With MACE-MPA-0 (machine-learned potential), we obtain for the (100) surface of Y₃Ni₂Si₂ (Immm) (8.0 Å film) a surface energy of 1.42 J/m2.
With DFT-PBEsol, we obtain for B2 NiAl (Pm3̄m) a density of states within about 0.4 eV of the Fermi level of 0.438 states/eV per atom.
With PBEsol+DMFT, we obtain for Cr substituting for Ga in Mn2CoGa (F-43m) (1 in 8) a largest lasting moment of a d shell in the paramagnet of 3.379 μB and a largest instantaneous moment of a d shell of 3.575 μB.
Calculations on Sc2CuAuGa2 (Pmc21) with DFT-PBEsol yield a volume of 16.9 Å³/atom.
Calculations on Tl₂HfBr₂I₄ (C2/m) with DFT-PBEsol yield a formation energy of -1.10 eV/atom.
Calculations on the (112̄0) surface of RaWF₆ (R3̄m) (3.8 Å film) with r2SCAN+SOC yield a surface energy of 0.27 J/m2.
With r2SCAN+rVV10, we obtain for Mn4InCo7Si4 (Amm2) (middle pair) a density of states within about 0.4 eV of the Fermi level of 0.289 states/eV per atom, a spin polarisation near the Fermi level of 30.44 %, a net spin moment of the cell of 44.01 μB and a largest spin moment on one atom of 3.423 μB.
Calculations on the (010) surface of NaNiO₂ (Pmmn) (4.5 Å film) with PBEsol+DMFT yield a largest lasting moment of a d shell in the paramagnet of 1.004 μB and a largest instantaneous moment of a d shell of 1.331 μB.
With DFT-HSE06, we obtain for the (100) surface of In2Te (Cmcm) (6.5 Å film) (remark: doubtful: it includes the strain energy of another functional's geometry) a surface energy of 0.22 J/m2.
With DFT-PBEsol, we obtain for TaRu₂Fe (Fm3̄m) a volume of 14.2 Å³/atom.
Calculations on the (110) surface of Ca2Pd3 (Cmce) (4.7 Å film) with MS-PBEl yield a theoretical band gap of 0.00 eV.
Calculations on the (110) surface of Ni₂Zr₂Ge₃ (Cmcm) (7.6 Å film) with DFT (LDA) (remark: doubtful: it includes the strain energy of another functional's geometry) yield a surface energy of 2.09 J/m2.
Calculations on Nb₇Ru (I4/mmm) with DFT-PBEsol yield a density of states within about 0.2 eV of the Fermi level of 0.783 states/eV per atom, a shear modulus (Hill average) of 69.85 GPa, a Young's modulus (Hill average) of 187.9 GPa, an elastic constant C11 of 288.2 GPa, an elastic constant C12 of 179.8 GPa and an elastic constant C13 of 140.8 GPa.
With DFT-HSE06, we obtain for the (112̄0) surface of Cs₄ZnAs₂ (R3̄m) (9.2 Å film) a surface energy of 0.23 J/m2.
Calculations on a substitutional Ge impurity at the Si site (site 3 of 3) in PtPdSi (Pm) (1 in 12) with DFT-PBEsol yield a substitution energy of 0.89 eV.
Calculations on a neutral S monovacancy in a sheet of MnS₂ (36-atom cell) with HISS (remark: doubtful: this k-mesh is coarse for a metal) yield a work function of 6.46 eV.
Calculations on AgCu₆In (P6̄m2) with DFT-HSE06 yield a density of states within about 0.4 eV of the Fermi level of 0.200 states/eV per atom.
Calculations on BaGa₂Ge₂ (P3̄m1) with DFT (LDA) yield a density of states within about 0.2 eV of the Fermi level of 0.232 states/eV per atom.
With HSEsol+SOC, we obtain for Y substituting for Ta in TaSi2 (P3212) (1 in 9) a density of states within about 0.4 eV of the Fermi level of 0.213 states/eV per atom.
Calculations on the (100) surface of Ag₂GaBS₄ (I4̄) (13.7 Å film) with DFT-HSE06 yield a mean distance to the nearest neighbour of 2.124 Å, a distance between the film's outermost nuclei of 13.52 Å and a shortest distance between two atoms of 1.877 Å.
With rVV10, we obtain for a substitutional W impurity at the Ta site (site 2 of 2) in HfZrTa₂Se₈ (Cm) (1 in 4) a density of states within about 0.4 eV of the Fermi level of 0.401 states/eV per atom.
With SCAN+rVV10, we obtain for Ba₂PrSbO₆ (R3̄) a largest spin moment on one atom of 1.850 μB.
Calculations on a 2D sheet of ZrTiSe₄ (C2/m) (2 layers) with r2SCAN+D3(BJ) yield a mean distance to the nearest neighbour of 2.587 Å, a height between the outermost atoms of 9.257 Å and a mean spacing of the layers of 6.116 Å.
Calculations on the (100) surface of Sr2Ag2Ge (C2/c) (9.8 Å film) with DFT-r2SCAN yield a work function of 2.32 eV.